DFT results

[PBEsol] orthorhombic CoFe (Cmmm), (100) surface plane, 9.7 Å thick film: near-Fermi-level density of states (DOS, window half-width ≈ 0.2 eV) = 1.030 states/eV per atom, spin polarisation near the Fermi level = -68.73 %, largest atomic spin magnetic moment = 2.914 μ_B
[PBE] RuNiAl2 (P4/mmm), (110) surface, 8.4 Å film: near-Fermi-level density of states (DOS, window half-width ≈ 0.2 eV) = 0.536 states/eV per atom
[PBEsol] tetragonal WSi2, (001) surface plane, 11.7 Å thick film: near-Fermi-level density of states (DOS, window half-width ≈ 0.2 eV) = 0.520 states/eV per atom
[LDA] ScSbSTe2 (R3m), sheet, 2 layers (remark: doubtful): near-Fermi-level density of states (DOS, window half-width ≈ 0.2 eV) = 0.246 states/eV per atom
[PBEsol] theta-TaN (P-6m2), (11-20) surface plane, 4.4 Å thick film: near-Fermi-level density of states (DOS, window half-width ≈ 0.2 eV) = 1.012 states/eV per atom
[PBEsol] AuCu3-type YSn3 (Pm-3m), (111) surface, 5.4 Å film: near-Fermi-level density of states (DOS, window half-width ≈ 0.2 eV) = 0.559 states/eV per atom
[r2SCAN] tetragonal ThRhSi3 (I4mm), (100) surface plane, 6.4 Å thick film: near-Fermi-level density of states (DOS, window half-width ≈ 0.2 eV) = 0.486 states/eV per atom
[SCAN] 1T-TiSe2 (P-3m1): near-Fermi-level density of states (DOS, window half-width ≈ 0.2 eV) = 0.225 states/eV per atom, Fermi-surface average of vF = 3.228 10⁵ m/s
[PBE] monoclinic ordered Zr0.8Ti0.2C (C2/m), (100) surface plane, 19.0 Å thick film: near-Fermi-level density of states (DOS, window half-width ≈ 0.2 eV) = 0.304 states/eV per atom
[PBE+D3(BJ)] rhombohedral InSbTe3 (R3m) (remark: doubtful): near-Fermi-level density of states (DOS, window half-width ≈ 0.2 eV) = 0.168 states/eV per atom
[PBEsol] L12 AuPd3, (111) surface plane, 9.1 Å thick film: near-Fermi-level density of states (DOS, window half-width ≈ 0.2 eV) = 1.520 states/eV per atom
[PBEsol] orthorhombic W3GeSi5 (Fmm2), (010) surface plane, 13.7 Å thick film: near-Fermi-level density of states (DOS, window half-width ≈ 0.2 eV) = 0.466 states/eV per atom
[PBE+D3(BJ)] HfTe2 (P-3m1): near-Fermi-level density of states (DOS, window half-width ≈ 0.2 eV) = 0.296 states/eV per atom, Fermi-surface average of vF = 5.087 10⁵ m/s
[PBEsol] monoclinic ZrTaN2 (C2/m), (010) surface plane, 7.6 Å thick film: near-Fermi-level density of states (DOS, window half-width ≈ 0.2 eV) = 0.556 states/eV per atom
[PBE] tetragonal LaIrSi3 (I4mm): near-Fermi-level density of states (DOS, window half-width ≈ 0.2 eV) = 0.324 states/eV per atom
[PBE] tetragonal Ti4O5 (I4/m), (100) surface plane, 9.9 Å thick film: near-Fermi-level density of states (DOS, window half-width ≈ 0.2 eV) = 0.374 states/eV per atom
[r2SCAN] LaIrGe3 (I4mm), (100) surface, 11.2 Å film: near-Fermi-level density of states (DOS, window half-width ≈ 0.2 eV) = 0.340 states/eV per atom
[PBE] HfZrSi2 (Pmc21), (010) surface, 10.5 Å film: near-Fermi-level density of states (DOS, window half-width ≈ 0.2 eV) = 0.622 states/eV per atom
[PBE] fluorite-type Al2Cu, (110) surface plane, 8.2 Å thick film (remark: doubtful): near-Fermi-level density of states (DOS, window half-width ≈ 0.2 eV) = 0.538 states/eV per atom
[optB88-vdW] tetragonal TeSe (P4/mmm), (110) surface plane, 8.6 Å thick film (remark: doubtful): near-Fermi-level density of states (DOS, window half-width ≈ 0.2 eV) = 0.670 states/eV per atom
[PBE] monoclinic W2MoGeSi5 (Cm), (010) surface plane, 9.1 Å thick film: near-Fermi-level density of states (DOS, window half-width ≈ 0.2 eV) = 0.521 states/eV per atom
[PBEsol] rhombohedral Al2NP (R-3m), (10-10) surface plane, 5.4 Å thick film: near-Fermi-level density of states (DOS, window half-width ≈ 0.2 eV) = 0.244 states/eV per atom
[LDA] CoNiSi4 (R-3m), (11-20) surface, 7.5 Å film: near-Fermi-level density of states (DOS, window half-width ≈ 0.2 eV) = 0.437 states/eV per atom
[optB88-vdW] Zr2Ga (I4/mcm), (100) surface, 9.9 Å film: near-Fermi-level density of states (DOS, window half-width ≈ 0.2 eV) = 0.993 states/eV per atom